DFT results

Compound	Space group	Functional	E_f [eV per atom]
triclinic Bi₂SiSe₅	P1̄, #2	r2SCAN+rVV10	-0.37